Computed values

r2SCAN+rVV10 with HSE06 band edges gives the PrCd(100) (Pm-3m)/silver aluminum selenide (101) (I-42d) interface (remark: this method failed a lab check: a barrier's change between two metals on one substrate; 4f levels left out) an n-SBH of 0.34 eV and a p-SBH of 1.97 eV.

HSE06 gives Ge in place of Si at the interface of WSi2(110) on Si(001) (1.12×10¹⁴ per cm²) (remark: an idealized interface; the same calculation in r2SCAN failed its lab check) an electron Schottky barrier height of 0.82 eV and a valence-band Schottky barrier of 0.33 eV.

r2SCAN+rVV10 with HSE06 band edges gives the yttrium monoselenide (100) (Fm-3m)/zinc sulfide (110) (F-43m) interface (remark: this method failed a lab check: a barrier's change between two metals on one substrate) an n-SBH of 0.89 eV and a p-SBH of 2.52 eV.

r2SCAN+rVV10 with HSE06 band edges predicts that the ZrMo2(110) (Fd-3m)/HgCdTe2(100) (P-4m2) [zincblende (110)] interface (remark: this method failed a lab check: a barrier's change between two metals on one substrate) has an n-SBH of -0.41 eV and a p-SBH of 0.84 eV.

r2SCAN with hybrid band edges gives the gallium nitride–Y0.6Zn0.4O1.3 interface (remark: a learned potential made the glass; this method failed a lab check: barrier for electrons) a conduction band offset ΔEc (positive if lower in the semiconductor) of 0.399 eV.

r2SCAN+rVV10 with HSE06 band edges gives Ag(111) on Si2N2O(110) (sinoite structure) an n-SBH of 4.24 eV.

r2SCAN+rVV10 with HSE06 band edges gives the platinum(100)/zirconium disulfide monolayer junction (remark: the sheet didn't stay whole; this method failed a lab check: a barrier's change between two contacts, against spectra) an n-SBH of 0.737 eV and a p-SBH of 1.249 eV.

r2SCAN+rVV10 with HSE06 band edges gives the bismuth(01-12) (R-3m)/Ag2GeS3(110) (Cmc2_1) interface (remark: this method failed a lab check: a barrier's change between two metals on one substrate) an n-SBH of 0.61 eV and a p-SBH of 1.01 eV.

r2SCAN+rVV10 with HSE06 band edges predicts that the platinum diselenide (0001) (P-3m1)/ceria(111) (Fm-3m) interface (remark: this method failed a lab check: a barrier's change between two metals on one substrate) has an n-SBH of 1.42 eV and a p-SBH of 2.06 eV.

r2SCAN with HSE06 band edges gives a hafnium contact to silicon(001) an n-SBH of 0.12 eV and a p-SBH of 1.00 eV. Experimentally, Hf on Si has a Schottky barrier for electrons of 0.58 eV (n-type Si) and a Schottky barrier for holes of 0.9 eV (p-type).

r2SCAN with HSE06 band edges predicts that Pd on SiGe(110) has an n-SBH of 0.76 eV and a p-SBH of 0.28 eV.

r2SCAN+rVV10 with HSE06 band edges gives copper(001) on top of lithium phosphate (110) an n-SBH of 4.26 eV.

r2SCAN with HSE06 band edges predicts that ZrN on GaSb(110) (remark: this method failed a lab check: a barrier's change between two contacts on one III–V crystal; this method failed a lab check: a barrier's change between two nitrides or other such compounds on Si or Ge) has an n-SBH of 0.59 eV and a p-SBH of -0.06 eV.

r2SCAN+rVV10 with HSE06 band edges gives Fm-3m Al(100) on P42/nmc HfO2(001) (remark: this method failed a lab check: a barrier's change between two metals on one substrate) an n-SBH of 1.26 eV and a p-SBH of 5.04 eV. Experimentally, Al on HfO2 has a Schottky barrier for electrons of 2.3 eV (film, Al/HfO2/SiO2/Si stack, internal photoemission).

r2SCAN+rVV10 with HSE06 band edges gives the TiAlN2(001) (P4/mmm) [rock salt (100)]/AgScO2(01-12) (R-3m) interface (remark: this method failed a lab check: a barrier's change between two metals on one substrate) an n-SBH of 0.71 eV and a p-SBH of 2.81 eV.

r2SCAN with HSE06 band edges predicts that an indium triphosphide contact to 4H-SiC(000-1) (remark: this method failed its lab check) has an n-SBH of 1.21 eV and a p-SBH of 1.93 eV.